First-principles data

We ran DFT (PBEsol) on TaMoNi6 [P-6m2] (at 2.5 GPa) and found that its cell parameter a is 5.029 Å, its c-axis lattice parameter is 4.223 Å, its ρ is 11.29 g/cm³, its avg. NN distance rNN is 2.489 Å and its average distance from the Ta site to its 12 nearest neighbors is 2.549 Å.
We ran DFT (PBEsol) on AgCuGa2Se4 [I-4] and found that its cell parameter a is 5.738 Å, its c-axis lattice parameter is 11.21 Å, its ρ is 5.641 g/cm³, its avg. NN distance rNN is 2.435 Å, its smallest first-neighbour distance of gallium is 2.438 Å and its distance from Ga to its farthest first-shell neighbor is 2.451 Å.
We ran rVV10 on MnNBr [P-6m2] (under 4 GPa) (remark: not the ground state) and found that its cell parameter a is 3.475 Å, its c-axis lattice parameter is 9.928 Å, its ρ is 4.763 g/cm³, its avg. NN distance rNN is 2.109 Å, its smallest first-neighbour distance of manganese is 2.110 Å and its distance from Mn to its farthest first-shell neighbor is 2.645 Å.
When Bi2RuFeO6 [R3] is calculated with DFT (r2SCAN), the cell parameter a is 5.627 Å, the c-axis lattice parameter is 13.71 Å, the ρ is 8.889 g/cm³ and the avg. NN distance rNN is 2.079 Å.
We ran DFT (PBEsol) on Zn6S5Se [P3m1] and found that its cell parameter a is 3.820 Å, its c-axis lattice parameter is 18.76 Å, its ρ is 4.424 g/cm³ and its avg. NN distance rNN is 2.329 Å.
We ran DFT (PBEsol) on ordered FeSn0.25Ge1.75 [Amm2] (biaxial ε∥ = +2%, (100) plane) and found that its cell parameter a is 4.884 Å, its b is 8.566 Å, its c-axis lattice parameter is 8.484 Å, its ρ is 7.958 g/cm³, its avg. NN distance rNN is 2.518 Å and its smallest first-neighbour distance of tin is 2.651 Å.
When ordered TiSi0.875Ge0.125 [Fmmm] is calculated with DFT (PBEsol), the cell parameter a is 7.235 Å, the b is 8.340 Å, the c-axis lattice parameter is 15.16 Å, the ρ is 4.734 g/cm³ and the avg. NN distance rNN is 2.612 Å.
When Ni3Ge5As6 [I-43m] is calculated with DFT (PBE), the cell parameter a is 10.19 Å.